Crystal, System, Functional, Remark, Result
bare monoclinic ZrO2(001) substrate, "ordered monolayer of the alcohol C8H18O (R-OH → RO* + H*, R = octyl, H* on a surface anion), 2.48 molecules per nm², 2 per cell", BEEF-vdW on rev-vdW-DF2 geometries, this kind of calculation missed its lab check; such changes were mostly too negative; the surface may rebuild to a lower form, WF shift vs. uncoated substrate (flat-band vacuum-level step) -0.92 eV
adsorbate-free α-Al2O3(0001), "ordered monolayer of the thiol C18H38S (R-SH → RS* + H*, R = octadecyl, H* on a surface anion), 3.41 molecules per nm², 2 per cell", rev-vdW-DF2, this kind of calculation missed its lab check; such changes were mostly too negative, WF shift vs. uncoated substrate (flat-band vacuum-level step) 0.98 eV
bare rutile TiO2(110), "ordered monolayer of the phosphonic acid C12H24F3O3P (R-PO(OH)2 → RPO3H* + H*, R = 12,12,12-trifluorododecyl, H* on a surface anion), 3.92 molecules per nm², 3 per cell", rev-vdW-DF2, "this kind of calculation missed its lab check; sensitive to the slab's thickness; such changes were mostly too negative; not every molecule is bonded to the surface; protons moved, so the layer isn't quite the equation's product", WF shift vs. uncoated substrate (flat-band vacuum-level step) -0.25 eV
clean MgO(100), "ordered monolayer of the sulfonic acid C10H5F17O3S (R-SO3H → RSO3* + H*, R = 1H,1H,2H,2H-perfluorodecyl, H* on a surface anion), 3.25 molecules per nm², 2 per cell", rev-vdW-DF2, this kind of calculation missed its lab check; such changes were mostly too negative, WF shift vs. uncoated substrate (flat-band vacuum-level step) 1.64 eV
(111) face of bare rhodium, "ordered monolayer of the phosphonic acid C18H39O3P (R-PO(OH)2 → RPO3* + H2, R = octadecyl), 4.6 molecules per nm², 2 per cell", optB88-vdW on rev-vdW-DF2 geometries, this kind of calculation missed its lab check; such changes were mostly too negative; noisy by about 0.05 eV, WF shift vs. uncoated substrate -1.08 eV
(111) face of bare palladium, "ordered monolayer of the carboxylic acid C7H6O2 (R-COOH → RCOO* + ½ H2, R = phenyl), 3.81 molecules per nm², 2 per cell", optB88-vdW on rev-vdW-DF2 geometries, this kind of calculation missed its lab check; r2SCAN+rVV10's magnetism here may be an artefact; such changes were mostly too negative; noisy by about 0.05 eV, WF shift vs. uncoated substrate -1.39 eV
(0001) face of bare ruthenium, "ordered monolayer of the carboxylic acid C19H38O2 (R-COOH → RCOO* + ½ H2, R = octadecyl), 5.29 molecules per nm², 1 per cell", optB88-vdW on rev-vdW-DF2 geometries, this kind of calculation missed its lab check; such changes were mostly too negative; noisy by about 0.05 eV, WF shift vs. uncoated substrate -1.76 eV
(110) face of bare tantalum, "ordered monolayer of the alkyne C6H10 (R-C≡CH → RCC* + ½ H2, R = butyl), 4.35 molecules per nm², 1 per cell", rev-vdW-DF2, this kind of calculation missed its lab check; such changes were mostly too negative, WF shift vs. uncoated substrate -0.99 eV
(111) face of bare aluminum, "ordered monolayer of the phosphonic acid C10H6F17O3P (R-PO(OH)2 → RPO3H* + ½ H2, R = 1H,1H,2H,2H-perfluorodecyl), 3.63 molecules per nm², 1 per cell", BEEF-vdW on rev-vdW-DF2 geometries, this kind of calculation missed its lab check; such changes were mostly too negative; a thicker slab binds a little more weakly, WF shift vs. uncoated substrate 0.59 eV
bare TiN(100), "ordered monolayer of the amine C4H11N (R-NH2 → RNH2*, R = butyl), 3.2 molecules per nm², 2 per cell", r2SCAN+rVV10 on rev-vdW-DF2 geometries, this kind of calculation missed its lab check; such changes were mostly too negative, WF shift vs. uncoated substrate -1.42 eV
(110) face of bare molybdenum, "ordered monolayer of the thiol C11H25NS (R-SH → RS* + ½ H2, R = 11-aminoundecyl), 3.58 molecules per nm², 1 per cell", BEEF-vdW on rev-vdW-DF2 geometries, this kind of calculation missed its lab check; such changes were mostly too negative, WF shift vs. uncoated substrate -2.22 eV
bare Re(0001), "ordered monolayer of the thiol C10H5F17S (R-SH → RS* + ½ H2, R = 1H,1H,2H,2H-perfluorodecyl), 2.54 molecules per nm², 1 per cell", r2SCAN+rVV10 on rev-vdW-DF2 geometries, this kind of calculation missed its lab check; such changes were mostly too negative, WF shift vs. uncoated substrate -0.81 eV
adsorbate-free β-phase Mo2N(001), "ordered monolayer of the amine C8H19N (R-NH2 → RNH2*, R = octyl), 3.69 molecules per nm², 2 per cell", r2SCAN+rVV10 on rev-vdW-DF2 geometries, this kind of calculation missed its lab check; r2SCAN+rVV10's magnetism here may be an artefact; such changes were mostly too negative, WF shift vs. uncoated substrate -2.12 eV
(111) face of bare silver, "ordered monolayer of the thiol C6HF5S (R-SH → RS* + ½ H2, R = pentafluorophenyl), 3.47 molecules per nm², 2 per cell", r2SCAN+rVV10 on rev-vdW-DF2 geometries, this kind of calculation missed its lab check; without the metal adatoms that real thiolates bind; such changes were mostly too negative, WF shift vs. uncoated substrate 0.97 eV
bare Ir(111), "ordered monolayer of the alkyne C12H5F17 (R-C≡CH → RCC* + ½ H2, R = 1H,1H,2H,2H-perfluorodecyl), 2.62 molecules per nm², 1 per cell", r2SCAN+rVV10 on rev-vdW-DF2 geometries, this kind of calculation missed its lab check; such changes were mostly too negative, WF shift vs. uncoated substrate -0.61 eV
"bare tetragonal SrTiO3(001), SrO-ended", "ordered monolayer of the carboxylic acid C13H26O2 (R-COOH → RCOO* + H*, R = dodecyl, H* on a surface anion), 3.3 molecules per nm², 1 per cell", rev-vdW-DF2, this kind of calculation missed its lab check; such changes were mostly too negative, WF shift vs. uncoated substrate (flat-band vacuum-level step) 1.50 eV